- RuCo2Ni in Cm: PET-OMat-S (machine-learned potential) ΔHf 0.13 eV/atom